Calculated properties

compound & space group & system & functional & result & experimental value \\
\hline
tantalum tungsten selenide (TaWSe$_{4}$) & C2/m & uniaxially strained by +2% along [001] & PBE+D3(BJ) & unit-cell edge length a 25.87 Å; lattice constant b 3.338 Å; c-axis lattice parameter 5.926 Å; mass density 9.074 g/cm^3; average nearest-neighbor distance ⟨d$_{NN}$⟩ 2.557 Å; min. Ta–1NN distance 2.573 Å & unstrained W0.50Ta0.50Se2 (alloy, CdCl2 type, R-3m): density 8.999 g/cm³ (powder, X-ray density) \\
ordered W$_{0.4}$Mo$_{0.6}$ & C2/m & - & r2SCAN & unit-cell edge length a 13.04 Å; lattice constant b 4.469 Å; c-axis lattice parameter 2.742 Å; mass density 13.77 g/cm^3; average nearest-neighbor distance ⟨d$_{NN}$⟩ 2.736 Å; β angle of the conventional unit cell 98.00 ° & - \\
Cd$_{4}$Mn$_{2}$Se$_{3}$Te$_{3}$ & Pm & biaxial ε$_{∥}$ = -2.4%, (001) plane & PBE & unit-cell edge length a 7.558 Å; lattice constant b 4.377 Å; c-axis lattice parameter 11.11 Å; mass density 5.328 g/cm^3; average nearest-neighbor distance ⟨d$_{NN}$⟩ 2.655 Å; min. Te–1NN distance 2.710 Å & - \\
CGeSi$_{2}$ & P3m1 & biaxial ε$_{∥}$ = -1.5%, (0001) plane & PBE & unit-cell edge length a 3.420 Å; c-axis lattice parameter 17.89 Å; mass density 3.873 g/cm^3; average nearest-neighbor distance ⟨d$_{NN}$⟩ 2.055 Å; min. Ge–1NN distance 2.268 Å; longest Ge–neighbour distance in the first coordination sphere 2.403 Å & - \\